Calculated properties

DD-PBE0 predicts that interstitial H in amorphous In-Ga-Mg oxide (In:Ga:Mg = 1:1:1) (Fermi level at the conduction band minimum, against ½H2) (remark: a learned potential made the glass; not checked against measurements) has a standard deviation across samples of the minimum formation energy over all sites, charge +1 of 0.25 eV and a s.d. across samples of the lowest-energy-site defect formation energy (charge state -1, hydride-only data for charge state -1) of 0.10 eV.